Simulation summary

With DFT-r2SCAN, we obtain for Si substituting for Hf at the (100) twin boundary in monoclinic HfO2 (q = 0, boundary area per solute 1.10 nm²) (remark: not checked against measurements) a solute binding energy at the most stable site relative to a substitutional site in bulk HfO2, negative if bound of -0.05 eV.